Simulation summary

[transition-state theory on RPBE//r2SCAN+rVV10] α-cristobalite SiO2(101) with 4.9 single silanols per nm², reaction O-SiHMe(OEt)* + O3 → O-SiMe(OEt)(OOOH)* (oxidant's insertion; following O-H* + SiHMe(OEt)2 → O-SiHMe(OEt)* + EtOH; the grafted Si is bonded to one O of the surface), 1.63 nm² cell (remark: not checked against measurements; one determinant describes ozone poorly): log10 of the reaction rate per free site in s⁻¹ from the gas at 1 Torr and 100 °C = -1.5, log10 of the reaction rate per free site in s⁻¹ from the gas at 1 Torr and 200 °C = -0.8, log10 of the reaction rate per free site in s⁻¹ from the gas at 1 Torr and 300 °C = -0.3, log10 of the reaction rate per free site in s⁻¹ from the gas at 1 Torr and 400 °C = 0.0
[optB88-vdW on rev-vdW-DF2 geometries] bare TiN(100), ordered monolayer of the thiol C11H22S (R-SH → RS* + ½ H2, R = undec-10-enyl), 3.74 molecules per nm², 1 per cell (remark: this kind of calculation missed its lab check; such changes were mostly too negative; noisy by about 0.05 eV): work function change upon coating = 1.18 eV
[transition-state theory on rev-vdW-DF2//r2SCAN+rVV10] germanium (100) surface in the 2×1 reconstruction with one hydrogen atom at each end of every dimer, etch step (*Ge)Ge(OH)3 + H2O(g) + NH3(g) → *GeH + Ge(OH)4(g) + NH3(g) (H2O breaking the last Ge-Ge back bond, with NH3 as the proton's relay; once the site has reacted with 2 H2O), cell area 1.28 nm² (remark: r2SCAN+rVV10 missed its lab check on barriers; the products lie above the transition state): log10 of the rate constant in s⁻¹ for passage from the adsorbed state through the TS at 25 °C = -1.0, log10 of the rate constant in s⁻¹ for passage from the adsorbed state through the TS at 250 °C = 5.4, log10 of the rate constant in s⁻¹ for passage from the adsorbed state through the TS at 600 °C = 8.9
[DFT (r2SCAN)] monoclinic HfO2 in P21/c, C on O's site next to La on Hf's site, charge -1, on the O site with 4 Hf at 2.14 to 2.25 Å: average partial charge from Bader analysis of 2 oxygen atoms 2.4 Å away from the defect center = -1.34 e, average partial charge from Bader analysis of 2 hafnium atoms 2.6 Å away from the defect center = 2.49 e, q_Bader(O) for one atom 2.7 Å from the defect center = -1.17 e, q_Bader(Hf) for one atom 2.9 Å from the defect center = 2.58 e, q_Bader(O) for one atom 2.9 Å from the defect center = -1.29 e, q_Bader(O) for one atom 3.0 Å from the defect center = -1.35 e
[harmonic transition-state theory on optB88-vdW//rev-vdW-DF2] reaction Ti(N(CH3)2)2Cl2* → Ti(N(CH3)2)2Cl* + Cl* on Al-terminated Al3Ti(110) precovered with 7.1 CH3 per nm², supercell area of 1.4 nm² (remark: the same calculation in rev-vdW-DF2 missed its lab check on clean surfaces' barriers; an adsorbed state may be short-lived; the layer has a lower arrangement that the search missed; the layer rearranges into a higher form than its reference, and a lower one may exist; the search may have missed a lower arrangement of the layer; the layer is metastable; only an estimate, as no saddle converged; may be too fast, as any rise to the separated fragments isn't counted): base-10 logarithm of the forward reaction rate constant in s⁻¹ at 200 °C = 3.5, base-10 logarithm of the forward reaction rate constant in s⁻¹ at 300 °C = 5.0, base-10 logarithm of the forward reaction rate constant in s⁻¹ at 400 °C = 5.9
[optB88-vdW//rev-vdW-DF2] Pt(CH3)2(CO)2 on the (111) surface of platinum (remark: the same calculation in rev-vdW-DF2 missed its lab check): adsorption energy E_ads (negative = bound) = -2.74 eV, formation energy w.r.t. Pt(s) + CH4(g) + H2O(g) + H2(g) = 3.33 eV
[r2SCAN + T-matrix and Boltzmann transport] β-Ga2O3 in C2/m, Cr on Ga's site, octahedral Ga site, charge +1, 2 unpaired electrons, no free-carrier scattering, 1e20 defects/cm³ (remark: this method missed its lab check on dopants that give free carriers; the defect's scattering is probably a little low; leaves out scattering by the defect's spin or reorientation; the change in the bonds probably reaches beyond the atoms calculated): mean phonon-defect scattering rate τ⁻¹ at 1.5 THz from the force-constant perturbation V_K alone = 2.3 ns⁻¹, mean phonon-defect scattering rate τ⁻¹ at 2 THz from the force-constant perturbation V_K alone = 10 ns⁻¹, mean phonon-defect scattering rate τ⁻¹ at 3 THz from the force-constant perturbation V_K alone = 49 ns⁻¹, mean phonon-defect scattering rate τ⁻¹ at 4 THz from the force-constant perturbation V_K alone = 36 ns⁻¹, mean phonon-defect scattering rate τ⁻¹ at 6 THz from the force-constant perturbation V_K alone = 39 ns⁻¹
[RPBE at r2SCAN's lattice] cubic yttrium oxide in No. 206, nitrogen-vacancy pair (N_O–V_Y), charge +1, C1 symmetry, local vibrational mode: the 3rd highest of 3 found about its light atoms (remark: its lab check passed, but had no case like this; the defect has a further local mode, which wasn't calculated; may lie within the host's longitudinal optical band): mode frequency (harmonic) = 619 cm-1
[RPBE//r2SCAN+rVV10] fluorinated (0001)-oriented alpha-phase Al2O3, fluorine areal density 10.2×10¹⁴ cm⁻², reaction Al(OiPr)* + 2 F* → Al vacancy + AlF2(OiPr)(g) at a top Al atom (originally bonded to 3 F and 3 O), 1.37 nm² supercell with the surface rebuilt (remark: not checked against measurements; the surface has many rebuilt forms, and lower ones may exist): energy change on desorption of the etch product = 3.48 eV
[harmonic transition-state theory on rev-vdW-DF2] Si3H8* → SiH3SiHSiH3* + H* on Co/Si-terminated CoSi(100) with 1.9 Cp/nm² preadsorbed, supercell area of 1.56 nm² (remark: this method missed its lab check on clean surfaces' barriers): base-10 logarithm of the per-site reverse rate constant in s⁻¹ at 300 °C and unit coverages = 5.9, log10 of the probability of reaction per impinging gas molecule at 300 °C, provided the layer does not block it = 0.0
[LAK on r2SCAN geometries] amorphous InGaO_x (In/Ga = 2/1), O atom (bonded to 3 In and 1 Ga at 1.90 to 2.26 Å), no defects, quench #4 (remark: such values missed their lab check; a learned potential made the glass): C_Q(¹⁷O) = -3.07 MHz
[transition-state theory with Eckart tunneling on r2SCAN-D4//ωB97X-D3(BJ)] SiH2I2 + CH3C(O)OH → SiHI2OC(CH3)(O) + H2 (gas-phase protonolysis) (remark: the same calculation in ωB97M-V missed its lab check on rates): log₁₀ of the rate coefficient in cm³ molecule⁻¹ s⁻¹ at 100 °C in the high-pressure limit = -22.4, log₁₀ of the rate coefficient in cm³ molecule⁻¹ s⁻¹ at 200 °C in the high-pressure limit = -21.0, log₁₀ of the rate coefficient in cm³ molecule⁻¹ s⁻¹ at 300 °C in the high-pressure limit = -20.0, log₁₀ of the rate coefficient in cm³ molecule⁻¹ s⁻¹ at 400 °C in the high-pressure limit = -19.3
[LAK on r2SCAN geometries] In2O3 (amorphous), In atom (bonded to 6 O; 3.63 Å from the defect) at an O vacancy with one H 2.5 Å away (charge -1; as H on metal; the missing O was bonded to 3 In; the metals nearest to the vacant site are In at 1.7 Å, In at 2.0 Å, In at 2.5 Å, In at 3.3 Å and In at 4.0 Å) (remark: such values missed their lab check, which had only other elements; a learned potential made the glass; it may ionize in a larger cell; metals trap two of the electrons, and in HSE06 such forms are almost never as stable as charge +1): ¹¹⁵In quadrupolar coupling constant C_Q = -187 MHz
[DFT (r2SCAN)] interstitially incorporated O2 molecule in amorphous gallium-zinc oxide (Ga:Zn molar ratio of 1:1), Fermi energy at the conduction band edge, relative to gaseous O2 (remark: a learned potential made the glass; not checked against measurements, and a related check on crystals missed; without dispersion): standard deviation σ of ΔE_f(q = 0) over sites adjoining voids = 0.27 eV, standard deviation σ of ΔE_f(q = -1) over sites adjoining voids = 0.41 eV, standard deviation σ of ΔE_f(q = -2) over sites adjoining voids = 0.28 eV
[HSE06 ΔSCF] SiO2 (nitrided) on SiC (4H polytype, polar planes), O atom (bonded to 2 Si at 1.58 to 1.69 Å with an angle of 145°; 2.3 Å from the defect's centre; 0.9 Å into the amorphous SiO2 from the interface at the C face (000-1) of 4H-SiC) at interstitial H (charge -1; 0.2 Å into the amorphous SiO2 from the interface at the C face (000-1) of 4H-SiC) in a stack (remark: atoms' shifts narrowly missed their lab check; one small model of the interface; atoms move off their sites): O 1s CLS vs. the same atom with the defect absent = -1.54 eV
[LAK on r2SCAN geometries] amorphous In-Ga-Zn oxide (In:Ga:Zn = 1:1:2), Zn atom (bonded to 4 O; 3.46 Å from the defect) at an O vacancy holding one H (charge +1; as H on metal; the missing O was bonded to 2 Ga and 1 Zn; nearest metals Ga at 1.7 Å, Zn at 2.1 Å, Ga at 2.4 Å, Zn at 3.5 Å and Zn at 3.6 Å) (remark: such values missed their lab check; a learned potential made the glass): ⁶⁷Zn quadrupole coupling constant (C_Q) = -11.7 MHz
[hybrid DFT (HSE06)] an As vacancy near the interface of pseudomorphic In0.5Ga0.5As on InP(001), 0.8 Å into the In0.5Ga0.5As from interface 1, at a site bonded to 1 Ga + 3 In (remark: one site in one model): total spin magnetic moment (q = +2) = 1 μB, R_min(In-In) across the vacancy (charge +2) = 4.12 Å, largest atomic Hirshfeld spin population, on In, charge state +2 = 0.23 μB
[DFT (r2SCAN)] amorphous In-Ga-Zn oxide (In:Ga:Zn = 1:4:1), O atom (bonded to 2 Ga and 1 Zn; 3.59 Å from the defect) at interstitial H (charge -1; as a hydroxyl; nearest metals In at 2.4 Å, Ga at 2.5 Å, Ga at 2.7 Å, In at 2.8 Å and In at 2.8 Å) (remark: such values missed their lab check; a learned potential made the glass; metals trap two of the electrons, and in HSE06 such forms are almost never as stable as charge +1; includes a lasting rearrangement of the glass): C_Q(¹⁷O) = 5.68 MHz, electric field gradient asymmetry parameter = 0.39
[RPBE//rev-vdW-DF2] splitting of surface-bound N2H4 into surface-bound NH2NH and H on the ruthenium (10-15) surface already carrying 1.8 cyclopentadienyl ligands per square nanometer, supercell area of 1.69 nm²: transition-state energy relative to the adsorbed reactant = 0.65 eV, E_TS − E(separately adsorbed products) = 1.32 eV
[r2SCAN+rVV10] (0001)-oriented beta-Si3N4 with surface concentrations of 6.0 NH2/nm2 and 6.0 NH/nm2, reaction N-Ta(NMe2)4* + N2H4 → N-Ta(NMe2)3(NHNH2)* + HNMe2 (co-reactant's ligand exchange; following N-H* + Ta(NMe2)5 → N-Ta(NMe2)4* + HNMe2; the grafted Ta is bonded to one NH of the surface), cell area 1.50 nm²: highest occupied orbital energy E_HOMO of the reacted slab (vacuum level at zero, any gaseous product desorbed) = -4.01 eV, vacuum-referenced LUMO level of the slab after the step and desorption of any gaseous product = -0.96 eV, change in outward dipole moment per cell from the pre-reaction to the post-reaction surface (any gaseous product removed) = 0.37 e Å
[optB88-vdW//rev-vdW-DF2] reaction MoCp(CO)2(NO)* → Mo(CO)2(NO)* + (Cp)* on Mo(321) precovered with 10.8 O per nm², supercell area of 1.67 nm² (remark: the same calculation in rev-vdW-DF2 missed its lab check on clean surfaces' barriers; the surface itself rearranges; the layer rearranges into a higher form than its reference, and a lower one may exist; only an estimate, as no saddle converged): transition-state energy relative to the adsorbed reactant = 2.55 eV, transition-state level on the energy profile, with the gas-phase reactant as zero = -0.45 eV
[DFT (r2SCAN)] Pt on Si's site with added H near the interface of SiO2 on Si0.75Ge0.25(001) strained to Si, z = 3.4 Å into Si0.75Ge0.25, with z = 0 at interface 1 (remark: one site in one model; this method missed its lab check): Pt-H bond distance, charge state -1 = 1.623 Å, ω_e of the Pt-H stretch, charge state -1 = 1933 cm-1, anharmonic Pt-H stretch wavenumber, charge state -1 = 1830 cm-1, harmonic ν̃(Pt–D) for defect charge -1 = 1371 cm-1, anharmonic Pt-D stretching frequency, charge state -1 = 1319 cm-1
[ωB97X-D3(BJ)] gaseous TiCl3(hmds)⁻, doublet, anion of: (bis(trimethylsilyl)amido)trichlorotitanium: stockholder (Hirshfeld) charge on Ti = 0.34 e, Hirshfeld net atomic charge on each chlorine = -0.29 e, summed Hirshfeld atomic charges of the bis(trimethylsilyl)amido ligand = -0.44 e, unpaired spin population on titanium from Hirshfeld analysis = 0.89, per-atom Cl Hirshfeld spin population = 0.03, Hirshfeld spin population on the bis(trimethylsilyl)amido ligand = 0.03
[r2SCAN+rVV10] amorphous InGaZnO4, reaction Zn-O + HBr → Zn-Br + H-O of one molecule with one Zn-O bond, at one 2.05 Å bond picked for a low transition state, with the attacked Zn bonded to 4 O, and the leaving O to 2 Ga and 2 Zn at angles of 99°, 113° and 126° to the bond (remark: a learned potential made the glass): computed zone-center band gap of the bare supercell before adding the molecule = 1.43 eV
[DFT (r2SCAN)] hexagonal lanthanum oxide, titanium atom occupying a lanthanum lattice site, N↑ − N↓ equivalent to 1 μB at q = 0 and 0 μB at q = -1, higher-lying local minimum at q = 0 (remark: the spin is unsure; the host also self-traps holes; such energies were too low in their lab check): vertical optical emission energy, defect to valence band, charge -1 before capture = 2.75 eV
[HSE06 on r2SCAN+rVV10 geometries] halite-type Zn0.67Mg0.33O with calcium replacing 8.33% of the host cations, fully relaxed, single Zn28Mg16Ca4O48 SQS (remark: this method missed its lab check): computed band gap (counting any defect levels) = 3.66 eV
[HSE06 on r2SCAN geometries] amorphous In-Ga-Zn-O (In:Ga:Zn = 2:1:3), In atom (with a share of the trapped electrons; neighbours O at 2.05, 2.18, 2.50 and 2.50 Å; nearest metal In at 2.72 Å; 1.36 Å from the defect) at an O vacancy holding one H (charge -1; as H on metal; the missing O was bonded to 2 In and 2 Zn; nearest metals In at 1.4 Å, In at 2.3 Å, Zn at 2.4 Å, Zn at 3.1 Å and Zn at 3.1 Å) (remark: such values missed their lab check, which had only other elements; a learned potential made the glass; it may ionize in a larger cell; metals trap two of the electrons, and in HSE06 such forms are almost never as stable as charge +1): ¹¹⁵In quadrupolar coupling constant C_Q = -432 MHz, electric field gradient asymmetry parameter = 0.84
[DD-PBE0 on HSE06 geometries] wurtzite gallium nitride, osmium atom occupying a gallium lattice site, charge +2, spin 1/2, about Cs symmetry, nucleus: Ga with 4 N at 1.92 to 2.01 Å, 3.19 Å from the atom with the most spin: nuclear quadrupole coupling constant (NQCC) of gallium-69 = 21.7 MHz, site spin magnetisation (Voronoi-cell integration) = -0.001 electrons
[optB88-vdW//rev-vdW-DF2] elementary step SiH3N(CH3)2* → N(CH3)2* + SiH3* over the Si termination of Mo3Si(110) in the presence of preadsorbed chlorine (8.9 atoms/nm²), supercell area of 1.35 nm² (remark: the same calculation in rev-vdW-DF2 missed its lab check on clean surfaces' barriers; the surface itself rearranges; the layer rearranges into a higher form than its reference, and a lower one may exist; it binds differently on the clean surface): ΔE_TS relative to the clean surface (gas-phase reference for both) = 3.15 eV
[rev-vdW-DF2] reaction SiH4* → SiH3* + H* on Si-terminated CoSi2(111) precovered with 2.7 Me-amd per nm², 1.49 nm² cell, Me-amd: N,N'-dimethylacetamidinate (remark: the layer has a lower arrangement that the search missed; counts from the reactant's rearranged layer): Si-H separation at the saddle point for the dissociating bond = 1.69 Å, rigid-slab imaginary frequency at the first-order saddle point, given as a positive number = 248 cm-1, q_ads(TS), net Bader charge = -0.40 e, E_ZPE(TS) − E_ZPE(IS) = -0.05 eV
[RPBE on r2SCAN geometries] hexagonal MoC (molybdenum monocarbide) in No. 187, vacancy-assisted platinum migration, C sublattice, paired with V_C, rich limits at the elemental references or the onset of spontaneous vacancy formation, other compounds not considered (remark: the same calculation in r2SCAN missed its lab check; an upper bound; diffusion in real samples may be far faster): Q with thermal equilibrium vacancies (Mo-rich limit) = 3.50 eV, Q with thermal equilibrium vacancies (C-rich limit) = 3.87 eV
[LDA on r2SCAN+rVV10 geometries] self-standing TiO2(111) film of 4 cationic layers derived from the bulk brookite structure, indexed with a = 9.2 Å, b = 5.4 Å, c = 5.1 Å, coverage of 7 H2O per 74 Å² on each surface (remark: not checked against measurements; these methods wrongly put other TiO2 phases below rutile): energy with respect to bulk rutile (P42/mnm) and gas-phase H2O at 0 K = -283.8 meV per cation, parent-crystal energy referenced to the bulk P42/mnm rutile phase = -31.7 meV per cation